Calculated properties

We ran LAK on r2SCAN geometries on an O atom (bonded to 2 In and 1 Ga; 3.72 Å from the defect) at interstitial H (charge -1; as H on metal; nearest metals In at 1.8 Å, In at 1.9 Å, Zn at 2.6 Å, Ga at 2.8 Å and In at 3.4 Å) in low-density a-InGaZnO₄ (ρ = 5.24 g/cm³) (remark: such values missed their lab check; a learned potential made the glass; usually not the lowest form at this charge; includes a lasting rearrangement of the glass) and found that its ¹⁷O C_Q is 4.93 MHz.